Computed values

* BaCu2O3 (space group Cmmm): SevenNet-0 (machine-learned potential) formation energy -1.32 eV/atom
* Nb6CuAsP (space group P-6): OFR2 density of states within about 0.2 eV of the Fermi level 0.893 states/eV per atom
* elemental silicon (space group C2/m): GGA-PBEsol lowest optical phonon at the zone centre (negative if imaginary) 67.89 cm⁻¹
* Hf2CrPt (space group P4/mmm): SevenNet-0 (machine-learned potential) (remark: doubtful: it relaxed to a cell whose proportions differ from the given one's by over 8%; without LO-TO splitting) highest zone-center phonon 199 cm-1
* CsCl-type strontia: AK13 hole mass (harmonic mean over directions) 0.876 m_e
* AgLiCdSiS4 (space group I-4): MACE-MPA-0 (machine-learned potential) bulk modulus 45 GPa
* Sr2Cu2TiSe5 (space group C2/m): r²SCAN formation energy -1.35 eV/atom
* HfRhCuZn (space group I-4m2): r²SCAN density of states within about 0.2 eV of the Fermi level 0.346 states/eV per atom, mean Fermi velocity 2.880 10⁵ m/s
* CrIr2Co (space group Pmmn): PET-OMat-S (machine-learned potential) shear modulus (Hill average) 147.9 GPa, Young's modulus (Hill average) 377.6 GPa, Poisson's ratio (Hill average) 0.276, longitudinal speed of sound in a polycrystal 5.433 km/s, transverse speed of sound in a polycrystal 3.021 km/s, elastic Debye temperature 429.4 K
* Ni3AgSn2Sb (space group Cm), at 8 GPa: LAK density of states within about 0.2 eV of the Fermi level 0.365 states/eV per atom
* NiCo3Al4 (space group P4/mmm): r²SCAN density 6.274 g/cm³, mean distance to the nearest neighbour 2.450 Å, lattice constant a 2.819 Å, lattice constant c 11.44 Å, mean distance from the Ni site to its 14 nearest neighbours 2.627 Å
* C2H6Hg2O6S2 (space group C2/c), at 3 GPa: r²SCAN+D3(BJ) longest distance from Hg to its first shell of neighbours 2.254 Å, change in volume -10.02 %
* arsenic(III) fluoride (space group P63), at 4 GPa: MGGAC calculated band gap 6.16 eV
* ZrGeO4 (space group I-4m2): r²SCAN (remark: doubtful) hole mass (harmonic mean over directions) 4.668 m_e
* Na2MnSiSe4 (space group P-4): HSE12 calculated smallest direct gap 3.309 eV, largest spin moment on one atom 4.464 μB
* ScAgV2O7 (space group C2): r²SCAN hole mass (harmonic mean over directions) 2.512 m_e